Computed values

LDA predicts that barium calcium copper silicide (BaCaCu4Si4) (Cmmm) has a D(E) averaged from about 0.2 eV below to about 0.2 eV above EF of 0.381 states/eV per atom.